At the r2SCAN with spin–orbit coupling level, valence-band holes in Ti3GeO8 in C222 shows a Seebeck coefficient at 900 K and a carrier concentration of 1e+18 cm⁻³ of 872 μV K⁻¹, a Seebeck coefficient at 900 K and a carrier concentration of 1e+19 cm⁻³ of 674 μV K⁻¹, a Seebeck coefficient at 900 K and a carrier concentration of 1e+20 cm⁻³ of 476 μV K⁻¹ and a Seebeck coefficient at 900 K and a carrier concentration of 1e+21 cm⁻³ of 282 μV K⁻¹.
According to r2SCAN with spin–orbit coupling, valence-band holes in Ta4Ir5Sb5 in I-4 (remark: The undoped crystal's own electrons and holes change the coefficient by 10 μV/K or more up to 10¹⁸ per cm³ at 900 K, and the second set's often at heavier doping and lower temperature too. Those values hang on the gap, and on giving electrons and holes the same relaxation time. HSE06 gives these bands a gap of 1.53 eV) has a Seebeck coefficient at 900 K and a carrier concentration of 1e+18 cm⁻³ of 456 μV K⁻¹, a Seebeck coefficient at 900 K and a carrier concentration of 1e+19 cm⁻³ of 552 μV K⁻¹, a Seebeck coefficient at 900 K and a carrier concentration of 1e+20 cm⁻³ of 358 μV K⁻¹ and a Seebeck coefficient at 900 K and a carrier concentration of 1e+21 cm⁻³ of 169 μV K⁻¹.
According to r2SCAN with spin–orbit coupling, holes in YO(NO3) in Pcca has a Seebeck coefficient at 900 K and a carrier concentration of 1e+18 cm⁻³ of 834 μV K⁻¹, a Seebeck coefficient at 900 K and a carrier concentration of 1e+19 cm⁻³ of 636 μV K⁻¹, a Seebeck coefficient at 900 K and a carrier concentration of 1e+20 cm⁻³ of 437 μV K⁻¹ and a Seebeck coefficient at 900 K and a carrier concentration of 1e+21 cm⁻³ of 236 μV K⁻¹.
According to HSE06 with spin–orbit coupling, valence-band holes in Na2SnTeO6 in P2_1/c has a Seebeck coefficient at 900 K and a carrier concentration of 1e+18 cm⁻³ of 867 μV K⁻¹, a Seebeck coefficient at 900 K and a carrier concentration of 1e+19 cm⁻³ of 669 μV K⁻¹, a Seebeck coefficient at 900 K and a carrier concentration of 1e+20 cm⁻³ of 470 μV K⁻¹ and a Seebeck coefficient at 900 K and a carrier concentration of 1e+21 cm⁻³ of 272 μV K⁻¹.
At the r2SCAN with spin–orbit coupling level, electrons as charge carriers in AgBi2RhO6 in R3 (remark: The undoped crystal's own electrons and holes change the coefficient by 10 μV/K or more up to 10¹⁹ per cm³ at 300 K, up to 10²⁰ at 600 K and up to 10²⁰ at 900 K, and the second set's often at heavier doping and lower temperature too. Those values hang on the gap, and on giving electrons and holes the same relaxation time. r2SCAN usually makes a gap too narrow. HSE06 gives these bands a gap of 0.86 eV) shows a Seebeck coefficient at 900 K and a carrier concentration of 1e+18 cm⁻³ of -100 μV K⁻¹, a Seebeck coefficient at 900 K and a carrier concentration of 1e+19 cm⁻³ of -105 μV K⁻¹, a Seebeck coefficient at 900 K and a carrier concentration of 1e+20 cm⁻³ of -143 μV K⁻¹ and a Seebeck coefficient at 900 K and a carrier concentration of 1e+21 cm⁻³ of -136 μV K⁻¹.
At the r2SCAN with spin–orbit coupling level, electrons as charge carriers in KNaS2O7 in P-1 shows a Seebeck coefficient at 900 K and a carrier concentration of 1e+18 cm⁻³ of -569 μV K⁻¹, a Seebeck coefficient at 900 K and a carrier concentration of 1e+19 cm⁻³ of -372 μV K⁻¹ and a Seebeck coefficient at 900 K and a carrier concentration of 1e+20 cm⁻³ of -185 μV K⁻¹.
According to HSE06 with spin–orbit coupling, electrons in hexagonal ZnIn2S4 in P-3m1 has a Seebeck coefficient at 900 K and a carrier concentration of 1e+18 cm⁻³ of -445 μV K⁻¹, a Seebeck coefficient at 900 K and a carrier concentration of 1e+19 cm⁻³ of -260 μV K⁻¹ and a Seebeck coefficient at 900 K and a carrier concentration of 1e+20 cm⁻³ of -82 μV K⁻¹.
At the HSE06 with spin–orbit coupling level, electrons in BaCa2P2 in P-3m1 shows a Seebeck coefficient at 900 K and a carrier concentration of 1e+18 cm⁻³ of -671 μV K⁻¹, a Seebeck coefficient at 900 K and a carrier concentration of 1e+19 cm⁻³ of -473 μV K⁻¹, a Seebeck coefficient at 900 K and a carrier concentration of 1e+20 cm⁻³ of -278 μV K⁻¹ and a Seebeck coefficient at 900 K and a carrier concentration of 1e+21 cm⁻³ of -108 μV K⁻¹.
According to HSE06 with spin–orbit coupling, valence-band holes in molybdenum(VI) oxide (MoO3) in Cmcm has a Seebeck coefficient at 900 K and a carrier concentration of 1e+18 cm⁻³ of 818 μV K⁻¹, a Seebeck coefficient at 900 K and a carrier concentration of 1e+19 cm⁻³ of 619 μV K⁻¹, a Seebeck coefficient at 900 K and a carrier concentration of 1e+20 cm⁻³ of 421 μV K⁻¹ and a Seebeck coefficient at 900 K and a carrier concentration of 1e+21 cm⁻³ of 223 μV K⁻¹.
At the HSE06 with spin–orbit coupling level, holes in BaSbSe2F in P-1 shows a Seebeck coefficient at 900 K and a carrier concentration of 1e+18 cm⁻³ of 767 μV K⁻¹, a Seebeck coefficient at 900 K and a carrier concentration of 1e+19 cm⁻³ of 569 μV K⁻¹, a Seebeck coefficient at 900 K and a carrier concentration of 1e+20 cm⁻³ of 370 μV K⁻¹ and a Seebeck coefficient at 900 K and a carrier concentration of 1e+21 cm⁻³ of 170 μV K⁻¹.
At the HSE06 with spin–orbit coupling level, valence-band holes in ordered Ba0.5Sr0.5O in P4/mmm shows a Seebeck coefficient at 900 K and a carrier concentration of 1e+18 cm⁻³ of 759 μV K⁻¹, a Seebeck coefficient at 900 K and a carrier concentration of 1e+19 cm⁻³ of 561 μV K⁻¹, a Seebeck coefficient at 900 K and a carrier concentration of 1e+20 cm⁻³ of 366 μV K⁻¹ and a Seebeck coefficient at 900 K and a carrier concentration of 1e+21 cm⁻³ of 192 μV K⁻¹.
According to r2SCAN with spin–orbit coupling, electrons as charge carriers in In2SnO5 in Cmcm has a Seebeck coefficient at 900 K and a carrier concentration of 1e+18 cm⁻³ of -451 μV K⁻¹, a Seebeck coefficient at 900 K and a carrier concentration of 1e+19 cm⁻³ of -257 μV K⁻¹ and a Seebeck coefficient at 900 K and a carrier concentration of 1e+20 cm⁻³ of -98 μV K⁻¹.
At the r2SCAN with spin–orbit coupling level, electrons as charge carriers in BaCa2MgSi2O8 in P-3 shows a Seebeck coefficient at 900 K and a carrier concentration of 1e+18 cm⁻³ of -530 μV K⁻¹, a Seebeck coefficient at 900 K and a carrier concentration of 1e+19 cm⁻³ of -333 μV K⁻¹, a Seebeck coefficient at 900 K and a carrier concentration of 1e+20 cm⁻³ of -154 μV K⁻¹ and a Seebeck coefficient at 900 K and a carrier concentration of 1e+21 cm⁻³ of -101 μV K⁻¹.
According to r2SCAN with spin–orbit coupling, holes in YNiBC in P4/nmm (remark: The undoped crystal's own electrons and holes change the coefficient by 10 μV/K or more up to 10²¹ per cm³ at 300 K, up to 10²¹ at 600 K and up to 10²¹ at 900 K, and the second set's often at heavier doping and lower temperature too. Those values, of which some even have their sign reversed, hang on the overlap, and on giving electrons and holes the same relaxation time. r2SCAN can close a real gap. HSE06 gives these bands no gap) has a Seebeck coefficient at 900 K and a carrier concentration of 1e+18 cm⁻³ of -13 μV K⁻¹, a Seebeck coefficient at 900 K and a carrier concentration of 1e+19 cm⁻³ of -13 μV K⁻¹, a Seebeck coefficient at 900 K and a carrier concentration of 1e+20 cm⁻³ of -13 μV K⁻¹ and a Seebeck coefficient at 900 K and a carrier concentration of 1e+21 cm⁻³ of -12 μV K⁻¹.
At the HSE06 with spin–orbit coupling level, electrons as charge carriers in ZnBeS2 in Cm shows a Seebeck coefficient at 900 K and a carrier concentration of 1e+18 cm⁻³ of -630 μV K⁻¹, a Seebeck coefficient at 900 K and a carrier concentration of 1e+19 cm⁻³ of -433 μV K⁻¹, a Seebeck coefficient at 900 K and a carrier concentration of 1e+20 cm⁻³ of -241 μV K⁻¹ and a Seebeck coefficient at 900 K and a carrier concentration of 1e+21 cm⁻³ of -86 μV K⁻¹.
At the r2SCAN with spin–orbit coupling level, electrons in La3ONS2 in C2/m shows a Seebeck coefficient at 900 K and a carrier concentration of 1e+18 cm⁻³ of -700 μV K⁻¹, a Seebeck coefficient at 900 K and a carrier concentration of 1e+19 cm⁻³ of -502 μV K⁻¹, a Seebeck coefficient at 900 K and a carrier concentration of 1e+20 cm⁻³ of -307 μV K⁻¹ and a Seebeck coefficient at 900 K and a carrier concentration of 1e+21 cm⁻³ of -130 μV K⁻¹.
At the r2SCAN with spin–orbit coupling level, holes in SnSe5 in C2/m (remark: The undoped crystal's own electrons and holes change the coefficient by 10 μV/K or more up to 10¹⁸ per cm³ at 600 K and up to 10¹⁹ at 900 K, and the second set's often at heavier doping and lower temperature too. Those values, of which some even have their sign reversed, hang on the gap, and on giving electrons and holes the same relaxation time. r2SCAN usually makes a gap too narrow. HSE06 gives these bands a gap of 0.76 eV) shows a Seebeck coefficient at 900 K and a carrier concentration of 1e+18 cm⁻³ of -124 μV K⁻¹, a Seebeck coefficient at 900 K and a carrier concentration of 1e+19 cm⁻³ of 158 μV K⁻¹, a Seebeck coefficient at 900 K and a carrier concentration of 1e+20 cm⁻³ of 324 μV K⁻¹ and a Seebeck coefficient at 900 K and a carrier concentration of 1e+21 cm⁻³ of 159 μV K⁻¹.
According to r2SCAN with spin–orbit coupling, electrons as charge carriers in brucite (magnesium hydroxide) has a Seebeck coefficient at 900 K and a carrier concentration of 1e+18 cm⁻³ of -536 μV K⁻¹, a Seebeck coefficient at 900 K and a carrier concentration of 1e+19 cm⁻³ of -339 μV K⁻¹ and a Seebeck coefficient at 900 K and a carrier concentration of 1e+20 cm⁻³ of -157 μV K⁻¹.
According to r2SCAN with spin–orbit coupling, valence-band holes in scheelite-type CaZnF4 (remark: The holes are so heavy that they may hop rather than move in bands, which the calculation assumes) has a Seebeck coefficient at 900 K and a carrier concentration of 1e+18 cm⁻³ of 903 μV K⁻¹, a Seebeck coefficient at 900 K and a carrier concentration of 1e+19 cm⁻³ of 705 μV K⁻¹, a Seebeck coefficient at 900 K and a carrier concentration of 1e+20 cm⁻³ of 506 μV K⁻¹ and a Seebeck coefficient at 900 K and a carrier concentration of 1e+21 cm⁻³ of 307 μV K⁻¹.
According to r2SCAN with spin–orbit coupling, electrons in ZrSnO4 in Cmmm has a Seebeck coefficient at 900 K and a carrier concentration of 1e+18 cm⁻³ of -525 μV K⁻¹, a Seebeck coefficient at 900 K and a carrier concentration of 1e+19 cm⁻³ of -329 μV K⁻¹ and a Seebeck coefficient at 900 K and a carrier concentration of 1e+20 cm⁻³ of -150 μV K⁻¹.
According to r2SCAN with spin–orbit coupling, electrons as charge carriers in BaMgZn2F8 in P-1 has a Seebeck coefficient at 900 K and a carrier concentration of 1e+18 cm⁻³ of -562 μV K⁻¹, a Seebeck coefficient at 900 K and a carrier concentration of 1e+19 cm⁻³ of -364 μV K⁻¹ and a Seebeck coefficient at 900 K and a carrier concentration of 1e+20 cm⁻³ of -178 μV K⁻¹.
According to r2SCAN with spin–orbit coupling, electrons as charge carriers in NaAsS2 in P2_1/c has a Seebeck coefficient at 900 K and a carrier concentration of 1e+18 cm⁻³ of -638 μV K⁻¹, a Seebeck coefficient at 900 K and a carrier concentration of 1e+19 cm⁻³ of -441 μV K⁻¹, a Seebeck coefficient at 900 K and a carrier concentration of 1e+20 cm⁻³ of -248 μV K⁻¹ and a Seebeck coefficient at 900 K and a carrier concentration of 1e+21 cm⁻³ of -89 μV K⁻¹.
According to r2SCAN with spin–orbit coupling, valence-band holes in Ba2TiOF6 in Cc has a Seebeck coefficient at 900 K and a carrier concentration of 1e+18 cm⁻³ of 777 μV K⁻¹, a Seebeck coefficient at 900 K and a carrier concentration of 1e+19 cm⁻³ of 578 μV K⁻¹, a Seebeck coefficient at 900 K and a carrier concentration of 1e+20 cm⁻³ of 380 μV K⁻¹ and a Seebeck coefficient at 900 K and a carrier concentration of 1e+21 cm⁻³ of 181 μV K⁻¹.
According to r2SCAN with spin–orbit coupling, electrons as charge carriers in double perovskite Sr2NdTaO6 has a Seebeck coefficient at 900 K and a carrier concentration of 1e+18 cm⁻³ of -714 μV K⁻¹, a Seebeck coefficient at 900 K and a carrier concentration of 1e+19 cm⁻³ of -517 μV K⁻¹, a Seebeck coefficient at 900 K and a carrier concentration of 1e+20 cm⁻³ of -328 μV K⁻¹ and a Seebeck coefficient at 900 K and a carrier concentration of 1e+21 cm⁻³ of -166 μV K⁻¹.